When Sc3Si6N11 in P4bm, #100 is calculated with PET-OMAD-S (machine-learned potential), the enthalpy of formation is -1.36 eV/atom.

We ran PBE+U on ZnFeF5 in P-1, #2 and found that its enthalpy of formation is -2.61 eV/atom.

When TaNbWC3 in Imm2, #44 is calculated with r2SCAN (remark: doubtful: it includes the strain energy of another functional's geometry), the enthalpy of formation is -0.41 eV/atom.

When CaSrTi2O6 in Pmm2 is calculated with PBE (remark: doubtful), the enthalpy of formation is -3.12 eV/atom.

When TaWSe2Te2 in P-6m2, #187 is calculated with rev-vdW-DF2, the enthalpy of formation is -0.43 eV/atom.

We ran r2SCAN on Sr2TiNbO6 in P4/mmm and found that its enthalpy of formation is -3.29 eV/atom.

We ran PBEsol on Ca2MgF6 in Immm, #71 and found that its enthalpy of formation is -3.75 eV/atom.

When MgCoO2 in Pmn2_1, #31 is calculated with PBEsol (remark: not the ground state), the enthalpy of formation is -1.57 eV/atom.

We ran LDA on HfTa3Si4 in Pmm2, #25 and found that its enthalpy of formation is -0.36 eV/atom.

Experiment gives TaN (hexagonal) a formation enthalpy of -252.5 kJ/mol. When tantalum nitride (TaN) in P6_3/mmc, #194 is calculated with r²SCAN+rVV10, the enthalpy of formation is -1.15 eV/atom.

When cubic perovskite cesium lead chloride is calculated with r2SCAN (remark: doubtful: it includes the strain energy of another functional's geometry), the enthalpy of formation is -1.77 eV/atom.

We ran PBE+U on LiMnCrF6 in P4_2nm, #102 and found that its enthalpy of formation is -3.08 eV/atom.

When Ga3Sb2P5 in R3m is calculated with LDA, the enthalpy of formation is -0.13 eV/atom.

When TiGe in F-43m, #216 is calculated with PET-MAD-S 1.6 (machine-learned potential), the enthalpy of formation is 0.44 eV/atom.

We ran PET-MAD-S 1.6 (machine-learned potential) on Hg2AsI in P3m1, #156 and found that its enthalpy of formation is -0.16 eV/atom.

We ran r2SCAN on NbVSi2 in Pmmm, #47 and found that its enthalpy of formation is -0.29 eV/atom.